HSE06 run on corundum (alumina), defect pair of a Ge atom occupying an Al lattice site and a Ge atom occupying an Al lattice site (Ge_Al–Ge_Al), charge +1, spin 1/2, about C3 symmetry, nucleus: Ge with 3 O at 1.89 Å, part of the defect and with the most spin (remark: this charge is never the stable one) finished: germanium-73 quadrupole coupling constant (QCC) = -21.3 MHz, asymmetry parameter of the electric-field-gradient (EFG) tensor = 0.00, Voronoi spin population of the atom = 0.407 electrons, s-orbital spin population in the atom's PAW sphere = 0.408 electrons, p-projected spin magnetization within the atom's PAW sphere = 0.023 electrons, d-projected spin magnetization within the atom's PAW sphere = 0.001 electrons
HSE06 run on rutile GeO2 (space group P42/mnm), Cr on Ge's site, charge +1, spin 1/2, about D2h symmetry, nucleus: Ge with 6 O at 1.87 to 1.96 Å, 3.46 Å from the atom with the most spin, mean of 4 alike (remark: the sign means little, as η is near 1) finished: germanium-73 quadrupole coupling constant (QCC) = -21.0 MHz, asymmetry parameter of the electric-field-gradient (EFG) tensor = 0.97
r2SCAN on HSE06 geometries run on monoclinic zirconia (space group P21/c, monoclinic), defect pair of a Ge atom occupying a Zr lattice site and a Hf atom occupying a Zr lattice site (Ge_Zr–Hf_Zr), charge +1, spin 1/2, about C1 symmetry, nucleus: Ge with 6 O at 1.85 to 2.15 Å, part of the defect, 2.88 Å from the atom with the most spin finished: germanium-73 quadrupole coupling constant (QCC) = -20.7 MHz, Voronoi spin population of the atom = -0.003 electrons
DD-PBE0 on HSE06 geometries run on 2H-aluminum nitride, defect pair of a Ge atom occupying an Al lattice site and a Ti atom occupying an Al lattice site (Ge_Al–Ti_Al), charge +1, spin 1/2, about Cs symmetry, nucleus: Ge with 4 N at 1.86 to 1.89 Å, part of the defect, 3.24 Å from the atom with the most spin finished: germanium-73 quadrupole coupling constant (QCC) = 10.1 MHz, Voronoi spin population of the atom = 0.011 electrons
HSE06 run on α-quartz silica (space group P3221, trigonal), defect pair of a Ga atom occupying a Si lattice site and a Ge atom occupying a Si lattice site (Ga_Si–Ge_Si), charge +1, spin 1, about C1 symmetry, nucleus: Ge with 4 O at 1.70 to 1.83 Å, part of the defect, 1.83 Å from the atom with the most spin finished: germanium-73 quadrupole coupling constant (QCC) = -54.9 MHz, asymmetry parameter of the electric-field-gradient (EFG) tensor = 0.03, Voronoi spin population of the atom = -0.011 electrons, s-orbital spin population in the atom's PAW sphere = -0.005 electrons, p-projected spin magnetization within the atom's PAW sphere = -0.013 electrons, d-projected spin magnetization within the atom's PAW sphere = 0.002 electrons
r2SCAN on HSE06 geometries run on cubic yttrium oxide (space group Ia-3, cubic), defect pair of a F atom occupying an O lattice site and a Ge atom occupying an Y lattice site (F_O–Ge_Y), charge -1, spin 1/2, on the Y site with 6 O at a mean 2.28 Å, about C1 symmetry, nucleus: Ge with 2 O at 1.89 to 1.92 Å, part of the defect and with the most spin finished: germanium-73 quadrupole coupling constant (QCC) = -44.3 MHz, Voronoi spin population of the atom = 0.531 electrons
DD-PBE0 on HSE06 geometries run on wurtzite gallium nitride (space group P63mc, hexagonal), defect pair of a Cd atom occupying a Ga lattice site and a Ge atom occupying a Ga lattice site (Cd_Ga–Ge_Ga), charge +1, spin 1/2, about C1 symmetry, nucleus: Ge with 4 N at 1.83 to 1.89 Å, part of the defect, 3.92 Å from the atom with the most spin finished: germanium-73 quadrupole coupling constant (QCC) = 14.3 MHz, Voronoi spin population of the atom = -0.001 electrons